Simulation summary

Task: estimate the DFT-r2SCAN result for polar orthorhombic (Pca21) HfO$_{2}$ with La on 6.25% of the cation sites and compensating vacancies on 1.56% of the O sites ((111) film at -3% biaxial strain, one quasi-random Hf30La2O63 cell, lowest unconstrained path found for polarization reversal in 32 formula units) (remark: not checked against measurements).
Answer: ferroelectric switching energy barrier 26.1 meV per formula unit

Task: estimate the DFT-r2SCAN result for wurtzite Al0.67Sc0.33N with Ca on 8.33% of the cation sites and Hf on 8.33% of the cation sites (stress-free, one quasi-random Al24Sc16Hf4Ca4N48 cell, uniform polarization reversal through the layered hexagonal structure) (remark: not checked against measurements).
Answer: ferroelectric switching energy barrier 62.4 meV per formula unit, ΔE(reversed − initial), same dopant site occupancy 10.7 meV per formula unit and P$_{sp}$ (half the switching charge along c) 92.1 μC/cm²

Q: What does HSE06 on r2SCAN+rVV10 geometries give for cation-deficient wurtzite Zn$_{0.67}$Mg$_{0.33}$O with 2.08% of cation sites vacant to compensate Zr on 2.08% of cation sites (stress-free, one quasi-random Zn30Mg16ZrO48 cell, lowest unconstrained path found for polarization reversal in 48 formula units) (remark: not checked against measurements)?
A: The ferroelectric switching energy barrier is 38.7 meV per formula unit.

Task: estimate the r2SCAN+rVV10 result for Mg,W-codoped polar orthorhombic ZrO$_{2}$ (Pca2₁) with 6.25% Mg and 6.25% W on the cation sites (stress-free, one quasi-random Zr28Mg2W2O64 cell, uniform polarization reversal through the tetragonal structure) (remark: not checked against measurements).
Answer: ferroelectric switching energy barrier 31.1 meV per formula unit, ΔE(reversed − initial), same dopant site occupancy -2.2 meV per formula unit and P$_{sp}$ (half the switching charge along c) 52.7 μC/cm²

Task: estimate the DFT-PBEsol result for Ta- and N-doped o-Hf$_{0.5}$Zr$_{0.5}$O$_{2}$ (Pca2₁), Ta on 12.5% of cation sites and N on 6.25% of anion sites (stress-free, one quasi-random Hf14Zr14Ta4O60N4 cell, uniform polarization reversal through the tetragonal structure) (remark: not checked against measurements; the tetragonal structure is distorted).
Answer: ferroelectric switching energy barrier 68.4 meV per formula unit, ΔE(reversed − initial), same dopant site occupancy -0.3 meV per formula unit and P$_{sp}$ (half the switching charge along c) 55.1 μC/cm²

Task: estimate the DFT-PBEsol result for polar orthorhombic (Pca21) Hf$_{0.25}$Zr$_{0.75}$O$_{2}$ with Ca on 6.25% of the cation sites and compensating vacancies on 3.12% of the O sites (stress-free, one quasi-random Zr23Hf7Ca2O62 cell, uniform polarization reversal with the polar and spacer layers swapping roles) (remark: not checked against measurements).
Answer: ferroelectric switching energy barrier 46.9 meV per formula unit, ΔE(reversed − initial), same dopant site occupancy 41.9 meV per formula unit and P$_{sp}$ (half the switching charge along c) 44.3 μC/cm²

Task: estimate the DFT-r2SCAN result for Hf$_{0.5}$Zr$_{0.5}$O$_{2}$ (orthorhombic, Pca21, polar) with 3.12% of the anions replaced by N and 3.12% by F (stress-free, one quasi-random Hf16Zr16O60N2F2 cell, uniform polarization reversal with oxygen crossing the cation planes, through Pbcm) (remark: not checked against measurements).
Answer: ferroelectric switching energy barrier 161.4 meV per formula unit, ΔE(reversed − initial), same dopant site occupancy 11.2 meV per formula unit and P$_{sp}$ (half the switching charge along c) 67.4 μC/cm²

Q: What does DFT (LDA) give for wurtzite ZnS doped with 50% Mg on the cation sites (stress-free, one quasi-random Zn24Mg24S48 cell, lowest unconstrained path found for polarization reversal in 48 formula units) (remark: not checked against measurements)?
A: The ferroelectric switching energy barrier is 67.9 meV per formula unit.

Q: What does DFT-PBEsol give for polar orthorhombic (Pca21) HfO2 with Sc on 6.25% of the cation sites and compensating vacancies on 1.56% of the O sites ((111) film at -2% biaxial strain, one quasi-random Hf30Sc2O63 cell, uniform polarization reversal with oxygen crossing the cation planes, through Pbcm) (remark: not checked against measurements)?
A: The ferroelectric switching energy barrier is 147.7 meV per formula unit, the ΔE(reversed − initial), same dopant site occupancy is 7.6 meV per formula unit and the P$_{sp}$ (half the switching charge along c) is 66.2 μC/cm².

Q: What does DFT-PBEsol give for the polar Pca2₁ phase of Hf$_{0.5}$Zr$_{0.5}$O$_{2}$ with 12.5 cat.% Ce ((001) film at +2% biaxial strain, one quasi-random Hf14Zr14Ce4O64 cell, uniform polarization reversal with oxygen crossing the cation planes, through Pbcm) (remark: not checked against measurements)?
A: The ferroelectric switching energy barrier is 154.2 meV per formula unit, the ΔE(reversed − initial), same dopant site occupancy is 0.1 meV per formula unit and the P$_{sp}$ (half the switching charge along c) is 73.3 μC/cm².

Task: estimate the DFT-r2SCAN result for wurtzite GaN with Mg on 12.5% of the cation sites and Mo on 4.17% of the cation sites (stress-free, one quasi-random Ga40Mg6Mo2N48 cell, lowest unconstrained path found for polarization reversal in 48 formula units) (remark: not checked against measurements).
Answer: ferroelectric switching energy barrier 96.1 meV per formula unit

Task: estimate the DFT-r2SCAN result for polar orthorhombic (Pca21) HfO$_{2}$ with Mg on 3.12% of the cation sites and compensating vacancies on 1.56% of the O sites ((001) film at +2% biaxial strain, one quasi-random Hf31MgO63 cell, lowest unconstrained path found for polarization reversal in 32 formula units) (remark: not checked against measurements; the path passes a structure below both polar states; its saddle is one of uniform reversal).
Answer: ferroelectric switching energy barrier 12.6 meV per formula unit

Q: What does DFT-PBEsol give for wurtzite-structure ZnS (stress-free, uniform polarization reversal through the layered hexagonal structure) (remark: not checked against measurements)?
A: The ferroelectric switching energy barrier is 341.2 meV per formula unit.

Task: estimate the HSE06 on r2SCAN+rVV10 geometries result for wurtzite AlN with Mg and Zr substituting for 25% and 25% of all cations, respectively, and occupying entire [0001] cation columns (stress-free, Al24Mg12Zr12N48 cell, lowest unconstrained path found for polarization reversal in 48 formula units) (remark: not checked against measurements).
Answer: ferroelectric switching energy barrier 48.4 meV per formula unit

Q: What does HSE06 on r2SCAN+rVV10 geometries give for wurtzite Al$_{0.75}$Sc$_{0.25}$N co-doped with Be on 8.33% of cation sites and O on 8.33% of anion sites (stress-free, one quasi-random Al32Sc12Be4N44O4 cell, uniform polarization reversal through the layered hexagonal structure) (remark: not checked against measurements)?
A: The ferroelectric switching energy barrier is 119.6 meV per formula unit.

Task: estimate the r2SCAN+rVV10 result for polar orthorhombic (Pca21) ZrO$_{2}$ with Nd on 6.25% of the cation sites and compensating vacancies on 1.56% of the O sites ((001) film at +2% biaxial strain, one quasi-random Zr30Nd2O63 cell, uniform polarization reversal with oxygen crossing the cation planes, through Pbcm) (remark: not checked against measurements).
Answer: ferroelectric switching energy barrier 135.1 meV per formula unit, ΔE(reversed − initial), same dopant site occupancy 5.2 meV per formula unit and P$_{sp}$ (half the switching charge along c) 69.1 μC/cm²